DFT results

[r²SCAN on HSE06 geometries] 4H-SiC, (Va_Si + Oᵢ) complex, 4H polytype, charge +1, spin 1/2, on the hexagonal site of Si, about Cs symmetry, nucleus: C with 4 Si at 1.88 to 1.89 Å, 2.89 Å from the atom with the most spin (remark: a lower, rearranged state exists; in a test radical the isotropic part was over 25% off the all-electron value): isotropic ¹³C hyperfine coupling constant = 17.9 MHz, anisotropic ¹³C HFC A_aniso (A∥ = A_iso + 2A_aniso) = 4.63 MHz